Calculated properties

Al1 As4 Ga2 In1 (Pm)
functional: r2SCAN
mean electron mass: 0.06 m_e

epsilon-Ti₂N (P4₂/mnm)
functional: LAK
theoretical band gap: 0.00 eV

MnCoRu2O6 (R3), 1 + 1 superlattice
functional: WC
remark: not the ground state
density of states within about 0.4 eV of the Fermi level: 0.807 states/eV per atom
spin polarisation near the Fermi level: -7.17 %
largest spin moment on one atom: 2.772 μB

In1 Se1, two-dimensional structure, double layer, 180° relative rotation, Se facing a hollow of the other layer
functional: HSEsol
theoretical smallest direct gap: 1.677 eV

Mg3 S1 Se5 Zn3 (Cm), (2+2) SL
functional: r2SCAN
hole mass (harmonic mean over directions): 0.457 m_e

Hf1 Mo1 Si4 Ti1 W1 (Pm), (2+2) SL
functional: PET-MAD-S 1.6 (machine-learned potential)
remark: doubtful: it relaxed to a cell whose proportions differ from the given one's by over 8%
volume: 15.5 Å³/atom

CoO2, sheet, two layers, parallel, O over Co
functional: LDA+U
electron affinity: 7.68 eV

Pd1 Pt1 Te4 (P2/m)
functional: PBEsol
theoretical band gap: 0.00 eV

Se1 Te1 V1, two-dimensional structure, 2L, parallel, top-layer Se over bottom-layer Te
functional: vdW-DF
net moment: 0.30 μB/atom

Au1 Na1 O1 Rb2 (P4/mmm)
functional: PBEsol
density: 4.833 g/cm³
mean distance to the nearest neighbour: 2.726 Å
lattice constant a: 5.613 Å
lattice constant c: 4.437 Å
mean distance from Na to its 2 nearest neighbours: 2.219 Å

InGaTe2, sheet, two layers, parallel, Te over a hollow
functional: HSE06@PBE
remark: doubtful
electron affinity: 3.71 eV

Ga1 In1 Sb2 (P3m1), (2+2) SL
functional: PET-OMat-S (machine-learned potential)
volume: 33.3 Å³/atom

Bi1 Pt2 Sn1 (P6̄m2)
functional: WC
density of states within about 0.4 eV of the Fermi level: 0.436 states/eV per atom

S1 Se1 Si1, two-dimensional structure
functional: PET-OMAD-S+D3(BJ) (machine-learned potential)
energy of formation: -0.47 eV/atom

Ga3AlAs4 (Amm2)
functional: PBE
remark: doubtful: it includes the strain energy of another functional's geometry
energy of formation: -0.38 eV/atom

C1 N1 Ta1 W1 (P3m1), (1+1) SL
functional: PET-OMat-S (machine-learned potential)
bulk modulus: 235 GPa